Formula, System, Method, Remark, Final-state energy EFS measured from the neutral passivated site and gas-phase HCl at infinite separation [eV]
a Si dangling bond (backed by three O) near the interface of SiO2 on the polar faces of 4H-SiC, "4.6 Å into the amorphous SiO2 from interface 1, the Si face, (0001), of 4H-SiC against SiO2, total charge 0, reaction: Si-H + HCl → Si-Cl + H2", HSE06, one path at one site in one model; an end point may not be fully relaxed; the products have a lower arrangement; not checked against measurements, -0.24